{"compound": "Sr2CuAtO6", "space_group": "I4/m, #87", "method": "r²SCAN+U", "DOS(EF) [per eV per atom]": 0.028}
{"compound": "Sc2Mg2Ag2AuTl", "space_group": "P-4m2, #115", "method": "r²SCAN", "DOS(EF) [per eV per atom]": 0.48}
{"compound": "Zr-Ni-Ga compound Zr2NiGa8", "space_group": "P4/mmm, #123", "method": "r²SCAN", "DOS(EF) [per eV per atom]": 0.30}
{"compound": "HfTiNb", "space_group": "C2/m", "method": "r²SCAN", "DOS(EF) [per eV per atom]": 1.05}
{"compound": "YCm5N6", "space_group": "C2/m, #12", "method": "r²SCAN", "DOS(EF) [per eV per atom]": 0.083}
{"compound": "Zr6In2ON", "space_group": "I4/mmm, #139", "method": "r²SCAN", "DOS(EF) [per eV per atom]": 0.84}
{"compound": "manganese telluride Mn3Te8", "space_group": "R-3, #148", "method": "r²SCAN+rVV10", "DOS(EF) [per eV per atom]": 0.38}
{"compound": "Pd-Nb-In compound Pd2NbIn", "space_group": "P4/mmm, #123", "method": "r²SCAN", "DOS(EF) [per eV per atom]": 0.65}
{"compound": "yttrium copper silicide Y3Cu11Si4", "space_group": "P63/mmc, #194", "method": "r²SCAN", "DOS(EF) [per eV per atom]": 0.34}
{"compound": "Mg-Pt-Zn compound Mg3Pt2Zn4", "space_group": "P-3m1, #164", "method": "r²SCAN", "DOS(EF) [per eV per atom]": 0.24}
{"compound": "MoNiP", "space_group": "P-62m", "method": "r²SCAN", "DOS(EF) [per eV per atom]": 0.79}
{"compound": "Y-Sc-Pt compound YSc3Pt2", "space_group": "Pmc21, #26", "method": "r²SCAN", "DOS(EF) [per eV per atom]": 0.92}